Relaxed structures from a DFT study of HfS2 (P-3m1); 1T polytype, in tension along [2-1-10]

They can include metastable forms, forms that only their symmetry keeps from distorting, and reference structures, such as a clean host or a free molecule. Many lattices were held, and may come from another functional.

The crystal (HfS2), relaxed in r2SCAN+rVV10 with its tensile strain held at 1% and its other strains free:
{"group": "C2/m", "cell": {"a": 6.271, "b": 3.664, "c": 5.862, "beta": 90.18}, "sites": [["Hf", "2a", 0, 0, 0], ["S", "4i", 0.1665, 0.5, 0.244]]}

The crystal (HfS2), relaxed in r2SCAN+rVV10 with its tensile strain held at 2.5% and its other strains free:
{"group": "C2/m", "cell": {"a": 6.255, "b": 3.719, "c": 5.845, "beta": 90.45}, "sites": [["Hf", "2a", 0, 0, 0], ["S", "4i", 0.1664, 0.5, 0.243]]}

The crystal (HfS2), relaxed in r2SCAN+rVV10 with its tensile strain held at 5% and its other strains free:
{"group": "C2/m", "cell": {"a": 6.224, "b": 3.809, "c": 5.815, "beta": 91.06}, "sites": [["Hf", "2a", 0, 0, 0], ["S", "4i", 0.1668, 0.5, 0.2414]]}

The crystal (HfS2), relaxed in r2SCAN+rVV10 with its tensile strain held at 7.5% and its other strains free:
{"group": "C2/m", "cell": {"a": 6.192, "b": 3.9, "c": 5.782, "beta": 91.83}, "sites": [["Hf", "2a", 0, 0, 0], ["S", "4i", 0.1679, 0.5, 0.24]]}

The crystal (HfS2), relaxed in r2SCAN+rVV10 with its tensile strain held at 10% and its other strains free:
{"group": "C2/m", "cell": {"a": 6.156, "b": 3.991, "c": 5.746, "beta": 92.77}, "sites": [["Hf", "2a", 0, 0, 0], ["S", "4i", 0.1695, 0.5, 0.2391]]}

The crystal (HfS2), relaxed in r2SCAN+rVV10 with its tensile strain held at 12.5% and its other strains free:
{"group": "C2/m", "cell": {"a": 6.119, "b": 4.081, "c": 5.702, "beta": 93.87}, "sites": [["Hf", "2a", 0, 0, 0], ["S", "4i", 0.1719, 0.5, 0.2386]]}

The crystal (HfS2), relaxed in r2SCAN+rVV10 with its tensile strain held at 15% and its other strains free:
{"group": "C2/m", "cell": {"a": 6.083, "b": 4.172, "c": 5.651, "beta": 95.18}, "sites": [["Hf", "2a", 0, 0, 0], ["S", "4i", 0.1752, 0.5, 0.2387]]}

The crystal (HfS2), relaxed in r2SCAN+rVV10 with its tensile strain held at 17.5% and its other strains free:
{"group": "C2/m", "cell": {"a": 6.046, "b": 4.263, "c": 5.595, "beta": 96.73}, "sites": [["Hf", "2a", 0, 0, 0], ["S", "4i", 0.1795, 0.5, 0.2395]]}

The crystal (HfS2), relaxed in r2SCAN+rVV10 with its tensile strain held at 20% and its other strains free:
{"group": "C2/m", "cell": {"a": 6.009, "b": 4.353, "c": 5.53, "beta": 98.64}, "sites": [["Hf", "2a", 0, 0, 0], ["S", "4i", 0.1851, 0.5, 0.2411]]}

The crystal (HfS2), relaxed in r2SCAN+rVV10 with its tensile strain held at 22.5% and its other strains free:
{"group": "C2/m", "cell": {"a": 5.975, "b": 4.444, "c": 5.45, "beta": 100.9}, "sites": [["Hf", "2a", 0, 0, 0], ["S", "4i", 0.1923, 0.5, 0.2438]]}

The crystal (HfS2), relaxed in r2SCAN+rVV10 with its tensile strain held at 25% and its other strains free:
{"group": "C2/m", "cell": {"a": 5.959, "b": 4.535, "c": 5.252, "beta": 101.54}, "sites": [["Hf", "2a", 0, 0, 0], ["S", "4i", 0.1928, 0.5, 0.2502]]}

The crystal (HfS2), relaxed in r2SCAN+rVV10 with its tensile strain held at 23.75% and its other strains free:
{"group": "C2/m", "cell": {"a": 5.964, "b": 4.489, "c": 5.351, "beta": 101.26}, "sites": [["Hf", "2a", 0, 0, 0], ["S", "4i", 0.1926, 0.5, 0.2471]]}

The crystal (HfS2), relaxed in r2SCAN+rVV10 with its tensile strain held at 25.62% and its other strains free:
{"group": "C2/m", "cell": {"a": 5.954, "b": 4.557, "c": 5.214, "beta": 102.11}, "sites": [["Hf", "2a", 0, 0, 0], ["S", "4i", 0.1944, 0.5, 0.2515]]}

The crystal (HfS2), relaxed in r2SCAN+rVV10 with its tensile strain held at 25.62% and its other strains free:
{"group": "C2/m", "cell": {"a": 5.957, "b": 4.557, "c": 5.146, "beta": 102.52}, "sites": [["Hf", "2a", 0, 0, 0], ["S", "4i", 0.1952, 0.5, 0.2542]]}

The crystal (HfS2), relaxed in r2SCAN+rVV10 with its tensile strain held at 25% and its other strains free:
{"group": "C2/m", "cell": {"a": 5.951, "b": 4.535, "c": 5.232, "beta": 101.89}, "sites": [["Hf", "2a", 0, 0, 0], ["S", "4i", 0.1938, 0.5, 0.2514]]}

The crystal (HfS2), relaxed in rev-vdW-DF2 with its tensile strain held at 1% and its other strains free:
{"group": "C2/m", "cell": {"a": 6.256, "b": 3.655, "c": 5.835, "beta": 90.19}, "sites": [["Hf", "2a", 0, 0, 0], ["S", "4i", 0.1665, 0.5, 0.2482]]}

The crystal (HfS2), relaxed in rev-vdW-DF2 with its tensile strain held at 2.5% and its other strains free:
{"group": "C2/m", "cell": {"a": 6.239, "b": 3.709, "c": 5.818, "beta": 90.46}, "sites": [["Hf", "2a", 0, 0, 0], ["S", "4i", 0.1663, 0.5, 0.2471]]}

The crystal (HfS2), relaxed in rev-vdW-DF2 with its tensile strain held at 5% and its other strains free:
{"group": "C2/m", "cell": {"a": 6.208, "b": 3.8, "c": 5.792, "beta": 91.04}, "sites": [["Hf", "2a", 0, 0, 0], ["S", "4i", 0.1665, 0.5, 0.2454]]}

The crystal (HfS2), relaxed in rev-vdW-DF2 with its tensile strain held at 7.5% and its other strains free:
{"group": "C2/m", "cell": {"a": 6.178, "b": 3.89, "c": 5.763, "beta": 91.78}, "sites": [["Hf", "2a", 0, 0, 0], ["S", "4i", 0.1674, 0.5, 0.2438]]}

The crystal (HfS2), relaxed in rev-vdW-DF2 with its tensile strain held at 10% and its other strains free:
{"group": "C2/m", "cell": {"a": 6.143, "b": 3.981, "c": 5.73, "beta": 92.68}, "sites": [["Hf", "2a", 0, 0, 0], ["S", "4i", 0.1687, 0.5, 0.2426]]}

The crystal (HfS2), relaxed in rev-vdW-DF2 with its tensile strain held at 12.5% and its other strains free:
{"group": "C2/m", "cell": {"a": 6.106, "b": 4.071, "c": 5.688, "beta": 93.73}, "sites": [["Hf", "2a", 0, 0, 0], ["S", "4i", 0.1709, 0.5, 0.2421]]}

The crystal (HfS2), relaxed in rev-vdW-DF2 with its tensile strain held at 15% and its other strains free:
{"group": "C2/m", "cell": {"a": 6.069, "b": 4.162, "c": 5.636, "beta": 94.98}, "sites": [["Hf", "2a", 0, 0, 0], ["S", "4i", 0.1738, 0.5, 0.2422]]}

The crystal (HfS2), relaxed in rev-vdW-DF2 with its tensile strain held at 17.5% and its other strains free:
{"group": "C2/m", "cell": {"a": 6.03, "b": 4.252, "c": 5.575, "beta": 96.47}, "sites": [["Hf", "2a", 0, 0, 0], ["S", "4i", 0.1777, 0.5, 0.2431]]}

The crystal (HfS2), relaxed in rev-vdW-DF2 with its tensile strain held at 20% and its other strains free:
{"group": "C2/m", "cell": {"a": 5.99, "b": 4.343, "c": 5.505, "beta": 98.31}, "sites": [["Hf", "2a", 0, 0, 0], ["S", "4i", 0.1829, 0.5, 0.2449]]}

The crystal (HfS2), relaxed in rev-vdW-DF2 with its tensile strain held at 22.5% and its other strains free:
{"group": "C2/m", "cell": {"a": 5.952, "b": 4.433, "c": 5.416, "beta": 100.59}, "sites": [["Hf", "2a", 0, 0, 0], ["S", "4i", 0.19, 0.5, 0.248]]}

The crystal (HfS2), relaxed in rev-vdW-DF2 with its tensile strain held at 25% and its other strains free:
{"group": "C2/m", "cell": {"a": 5.935, "b": 4.524, "c": 5.065, "beta": 103.24}, "sites": [["Hf", "2a", 0, 0, 0], ["S", "4i", 0.1955, 0.5, 0.2609]]}

The crystal (HfS2), relaxed in rev-vdW-DF2 with its tensile strain held at 24.37% and its other strains free:
{"group": "C2/m", "cell": {"a": 5.932, "b": 4.501, "c": 5.19, "beta": 101.74}, "sites": [["Hf", "2a", 0, 0, 0], ["S", "4i", 0.1919, 0.5, 0.2564]]}

The crystal (HfS2), relaxed in rev-vdW-DF2 with its tensile strain held at 23.75% and its other strains free:
{"group": "C2/m", "cell": {"a": 5.939, "b": 4.478, "c": 5.267, "beta": 101.54}, "sites": [["Hf", "2a", 0, 0, 0], ["S", "4i", 0.192, 0.5, 0.2537]]}

The crystal (HfS2), relaxed in optB88-vdW with its tensile strain held at 1% and its other strains free:
{"group": "C2/m", "cell": {"a": 6.292, "b": 3.677, "c": 5.876, "beta": 90.19}, "sites": [["Hf", "2a", 0, 0, 0], ["S", "4i", 0.1665, 0.5, 0.2459]]}

The crystal (HfS2), relaxed in optB88-vdW with its tensile strain held at 2.5% and its other strains free:
{"group": "C2/m", "cell": {"a": 6.276, "b": 3.731, "c": 5.858, "beta": 90.47}, "sites": [["Hf", "2a", 0, 0, 0], ["S", "4i", 0.1664, 0.5, 0.2449]]}

The crystal (HfS2), relaxed in optB88-vdW with its tensile strain held at 5% and its other strains free:
{"group": "C2/m", "cell": {"a": 6.242, "b": 3.822, "c": 5.829, "beta": 91.08}, "sites": [["Hf", "2a", 0, 0, 0], ["S", "4i", 0.1666, 0.5, 0.2433]]}

The crystal (HfS2), relaxed in optB88-vdW with its tensile strain held at 7.5% and its other strains free:
{"group": "C2/m", "cell": {"a": 6.213, "b": 3.913, "c": 5.797, "beta": 91.79}, "sites": [["Hf", "2a", 0, 0, 0], ["S", "4i", 0.1676, 0.5, 0.2419]]}

The crystal (HfS2), relaxed in optB88-vdW with its tensile strain held at 10% and its other strains free:
{"group": "C2/m", "cell": {"a": 6.175, "b": 4.004, "c": 5.763, "beta": 92.75}, "sites": [["Hf", "2a", 0, 0, 0], ["S", "4i", 0.1692, 0.5, 0.2408]]}

The crystal (HfS2), relaxed in optB88-vdW with its tensile strain held at 12.5% and its other strains free:
{"group": "C2/m", "cell": {"a": 6.144, "b": 4.095, "c": 5.718, "beta": 93.79}, "sites": [["Hf", "2a", 0, 0, 0], ["S", "4i", 0.1717, 0.5, 0.2403]]}

The crystal (HfS2), relaxed in optB88-vdW with its tensile strain held at 15% and its other strains free:
{"group": "C2/m", "cell": {"a": 6.104, "b": 4.186, "c": 5.669, "beta": 95.16}, "sites": [["Hf", "2a", 0, 0, 0], ["S", "4i", 0.1748, 0.5, 0.2405]]}

The crystal (HfS2), relaxed in optB88-vdW with its tensile strain held at 17.5% and its other strains free:
{"group": "C2/m", "cell": {"a": 6.068, "b": 4.277, "c": 5.61, "beta": 96.63}, "sites": [["Hf", "2a", 0, 0, 0], ["S", "4i", 0.1793, 0.5, 0.2412]]}

The crystal (HfS2), relaxed in optB88-vdW with its tensile strain held at 20% and its other strains free:
{"group": "C2/m", "cell": {"a": 6.031, "b": 4.368, "c": 5.544, "beta": 98.52}, "sites": [["Hf", "2a", 0, 0, 0], ["S", "4i", 0.1848, 0.5, 0.2429]]}

The crystal (HfS2), relaxed in optB88-vdW with its tensile strain held at 22.5% and its other strains free:
{"group": "C2/m", "cell": {"a": 5.997, "b": 4.459, "c": 5.462, "beta": 100.71}, "sites": [["Hf", "2a", 0, 0, 0], ["S", "4i", 0.1918, 0.5, 0.2457]]}

The crystal (HfS2), relaxed in optB88-vdW with its tensile strain held at 25% and its other strains free:
{"group": "C2/m", "cell": {"a": 5.987, "b": 4.55, "c": 5.248, "beta": 101.76}, "sites": [["Hf", "2a", 0, 0, 0], ["S", "4i", 0.1933, 0.5, 0.2525]]}

The crystal (HfS2), relaxed in optB88-vdW with its tensile strain held at 23.75% and its other strains free:
{"group": "C2/m", "cell": {"a": 5.987, "b": 4.505, "c": 5.357, "beta": 101.3}, "sites": [["Hf", "2a", 0, 0, 0], ["S", "4i", 0.1926, 0.5, 0.2492]]}

The crystal (HfS2), relaxed in optB88-vdW with its tensile strain held at 25.62% and its other strains free:
{"group": "C2/m", "cell": {"a": 5.979, "b": 4.573, "c": 5.134, "beta": 102.58}, "sites": [["Hf", "2a", 0, 0, 0], ["S", "4i", 0.1948, 0.5, 0.2568]]}

The crystal (HfS2), relaxed in optB88-vdW with its tensile strain held at 25% and its other strains free:
{"group": "C2/m", "cell": {"a": 5.981, "b": 4.55, "c": 5.219, "beta": 102.29}, "sites": [["Hf", "2a", 0, 0, 0], ["S", "4i", 0.1948, 0.5, 0.2542]]}

The crystal (HfS2), relaxed in optB88-vdW with its tensile strain held at 24.55% and its other strains free:
{"group": "C2/m", "cell": {"a": 5.978, "b": 4.534, "c": 5.283, "beta": 101.71}, "sites": [["Hf", "2a", 0, 0, 0], ["S", "4i", 0.1933, 0.5, 0.2519]]}
